DFT results

At the vdW-DF3-opt1 level, the (101) facet of HfV$_{2}$Ga$_{4}$ (I4/mmm) (film thickness 12.0 Å) shows a workfunction of 4.8 eV.
According to SevenNet-0+D3(BJ) (machine-learned potential), Re substituting for Zn in ilmenite-type ZnSnO3 (R-3) (1 in 8) has a substitution energy E$_{sub}$ of 3.4 eV.
At the PBEsol level, Cd$_{3}$Pb$_{5}$Sn$_{2}$Se$_{4}$Te$_{6}$ (C2) shows a V/N of 29 Å^3/atom.
According to r2SCAN, the (010) surface of Y7Pt2Se2 (Imm2) (22.6 Å film) has a N(E) within ~0.2 eV of E$_{F}$ of 0.849 states/eV per atom.
According to rev-vdW-DF2, a (10$\bar{1}$0) surface slab of CrPdP (thickness ≈ 11 Å) has a N(E) within ~0.2 eV of E$_{F}$ of 0.440 states/eV per atom, a spin polarization near E$_{F}$ of 51.25 % and a max. atomic spin moment m$_{s}$ of 3.343 Bohr magnetons.
According to r2SCAN, Ge incorporated on the Te sublattice in PtTe$_{2}$ (P$\bar{3}$m1) (site fraction 1/18) has a substitution energy E$_{sub}$ of 0.4 eV.
According to HSE06, the (100) surface of Mg2Si (P4/nmm) (8.3 Å film) has a workfunction of 3.6 eV.
According to HISS, Pt$_{3}$AuZn$_{4}$ (P4/mmm) has a calculated E$_{gap}$ of 0.0 eV.